Relaxed structures from a DFT study of the reaction H2* + Cl* → HCl* + H* on Ir(111) precovered with 7.8 Cl per nm²

They can include metastable forms and reference structures, such as a clean host or a free molecule. Learned potentials proposed many of the starting structures, and made any amorphous part.

A slab (Cl8Ir96), relaxed in rev-vdW-DF2 with the first 64 atoms held:
104
Lattice="10.9144 0 0 -5.4572 9.4522 0 0 0 27.5" pbc="T T F"
Ir 1.364 0.788 6
Ir 4.093 0.788 6
Ir 6.822 0.788 6
Ir 9.55 0.788 6
Ir 0 3.151 6
Ir 2.729 3.151 6
Ir 5.457 3.151 6
Ir 8.186 3.151 6
Ir -1.364 5.514 6
Ir 1.364 5.514 6
Ir 4.093 5.514 6
Ir 6.822 5.514 6
Ir -2.729 7.877 6
Ir 0 7.877 6
Ir 2.729 7.877 6
Ir 5.457 7.877 6
Ir 0 0 8.228
Ir 2.729 0 8.228
Ir 5.457 0 8.228
Ir 8.186 0 8.228
Ir -1.364 2.363 8.228
Ir 1.364 2.363 8.228
Ir 4.093 2.363 8.228
Ir 6.822 2.363 8.228
Ir -2.729 4.726 8.228
Ir 0 4.726 8.228
Ir 2.729 4.726 8.228
Ir 5.457 4.726 8.228
Ir -4.093 7.089 8.228
Ir -1.364 7.089 8.228
Ir 1.364 7.089 8.228
Ir 4.093 7.089 8.228
Ir 0 1.575 10.456
Ir 2.729 1.575 10.456
Ir 5.457 1.575 10.456
Ir 8.186 1.575 10.456
Ir -1.364 3.938 10.456
Ir 1.364 3.938 10.456
Ir 4.093 3.938 10.456
Ir 6.822 3.938 10.456
Ir -2.729 6.301 10.456
Ir 0 6.301 10.456
Ir 2.729 6.301 10.456
Ir 5.457 6.301 10.456
Ir -4.093 8.665 10.456
Ir -1.364 8.665 10.456
Ir 1.364 8.665 10.456
Ir 4.093 8.665 10.456
Ir 1.364 0.788 12.684
Ir 4.093 0.788 12.684
Ir 6.822 0.788 12.684
Ir 9.55 0.788 12.684
Ir 0 3.151 12.684
Ir 2.729 3.151 12.684
Ir 5.457 3.151 12.684
Ir 8.186 3.151 12.684
Ir -1.364 5.514 12.684
Ir 1.364 5.514 12.684
Ir 4.093 5.514 12.684
Ir 6.822 5.514 12.684
Ir -2.729 7.877 12.684
Ir 0 7.877 12.684
Ir 2.729 7.877 12.684
Ir 5.457 7.877 12.684
Ir 2.735 -0.001 14.858
Ir 5.456 0.004 14.923
Ir 8.193 0.002 14.915
Ir -1.344 2.364 14.879
Ir 1.362 2.369 14.944
Ir 4.075 2.368 14.889
Ir 6.824 2.354 14.872
Ir -2.712 4.732 14.879
Ir 5.455 4.722 14.914
Ir -4.095 7.092 14.88
Ir -1.352 7.08 14.945
Ir -5.453 9.445 14.877
Ir 0.011 4.727 14.975
Ir 2.731 4.729 14.981
Ir 1.373 7.065 14.954
Ir 4.094 7.083 14.96
Ir 6.837 3.935 17.003
Ir -4.072 8.661 17.014
Ir 0.012 1.54 17.08
Ir 2.719 1.549 17.055
Ir 5.463 1.558 17.1
Ir 8.165 1.55 17.055
Ir -1.344 3.932 17.076
Ir 4.11 3.909 17.102
Ir -2.734 6.31 17.084
Ir 5.481 6.306 17.094
Ir -1.344 8.668 17.079
Ir 1.37 8.682 17.071
Ir 4.097 8.668 17.102
Ir 1.367 3.909 17.169
Ir -0.011 6.312 17.168
Ir 2.76 6.311 17.172
Cl 8.298 3.123 18.999
Cl 2.909 0.037 19.066
Cl 10.272 0.325 19.147
Cl 4.89 2.83 19.139
Cl 6.804 6.267 19.141
Cl 1.324 3.537 19.442
Cl -0.314 6.482 19.445
Cl 3.029 6.47 19.453
